First-principles data

Q: What does hybrid DFT (HSE06) give for manganese substituting for tungsten next to one hydrogen adatom in free-standing monolayer 2H-WSe₂ (remark: the same atoms are lower as another defect; such sites, shapes and spins missed their lab check)?
A: The nearest-neighbour Mn–Se distance in charge state +1 is 2.42 Å, the QB(Mn) at q = +1 is 0.98 e, the nearest-neighbour H–Se distance in charge state +1 is 1.48 Å, the out-of-plane height of H above the monolayer's outer atomic plane in the +1 charge state is 1.18 Å, the QB(H) at q = +1 is -0.06 e and the nearest-neighbour Mn–Se distance in charge state 0 is 2.42 Å.